First-principles data

Formula & Case & Functional & Remark & Average Ti bond length [angstrom] & Ti effective coordination number & Average W bond length [angstrom] & W effective coordination number \\
\hline
TiO₂:W,N (α-PbO₂ structure, 1 W_Ti and 2 N_O per cell of 16 f.u.) & relaxed to zero stress, lowest-energy configuration sampled, SG C2 & r2SCAN+rVV10 & not checked against measurements; the α-PbO2-type cell's phonons weren't tested & 1.945 & 5.6 & 1.911 & 5 \\